Computed values

4H-CaTiO$_{3}$, stress-free
functional: LDA
remark: not checked against measurements; the 4H hexagonal cell's phonons weren't tested
energy relative to the perovskite phase: 505.4 meV per formula unit

ilmenite YScO$_{3}$, stress-free
functional: LDA
remark: not checked against measurements; the ilmenite-type cell's phonons weren't tested
energy relative to the perovskite phase: 272.3 meV per formula unit

ilmenite NdAlO$_{3}$, stress-free
functional: PBEsol
remark: not checked against measurements; the ilmenite-type cell's phonons weren't tested
energy relative to the perovskite phase: 1347.5 meV per formula unit

4H-PrAlO$_{3}$, stress-free
functional: LDA
remark: not checked against measurements; the 4H hexagonal cell's phonons weren't tested
energy relative to the perovskite phase: 489.0 meV per formula unit

4H-PbZrO$_{3}$, stress-free
functional: HSE06 on r2SCAN+rVV10 geometries
remark: not checked against measurements; the 4H hexagonal cell's phonons weren't tested
energy relative to the perovskite phase: 285.6 meV per formula unit

NaNbO$_{3}$ (structure type: defect pyrochlore), stress-free
functional: PBEsol
remark: not checked against measurements; the defect-pyrochlore cell is probably only metastable; the defect-pyrochlore cell's phonons weren't tested
energy relative to the perovskite phase: 531.4 meV per formula unit

4H-PbSnO$_{3}$, stress-free
functional: HSE06 on r2SCAN+rVV10 geometries
remark: not checked against measurements; the 4H hexagonal cell's phonons weren't tested
energy relative to the perovskite phase: 203.2 meV per formula unit

4H hexagonal SmScO3, stress-free
functional: LDA
remark: not checked against measurements; the 4H hexagonal cell's phonons weren't tested
energy relative to the perovskite phase: 631.3 meV per formula unit

AgNbO$_{3}$ (structure type: defect pyrochlore), stress-free
functional: PBEsol
remark: not checked against measurements; functionals give different forms of the defect-pyrochlore cell; the defect-pyrochlore cell's phonons weren't tested
energy relative to the perovskite phase: 218.9 meV per formula unit

4H-LaScO$_{3}$, stress-free
functional: LDA
remark: not checked against measurements; the 4H hexagonal cell's phonons weren't tested
energy relative to the perovskite phase: 626.9 meV per formula unit

4H-AgTaO$_{3}$, stress-free
functional: PBEsol
remark: not checked against measurements; the 4H hexagonal cell's phonons weren't tested
energy relative to the perovskite phase: 341.4 meV per formula unit

ilmenite LaLuO$_{3}$, stress-free
functional: LDA
remark: not checked against measurements; the ilmenite-type cell's phonons weren't tested
energy relative to the perovskite phase: 422.6 meV per formula unit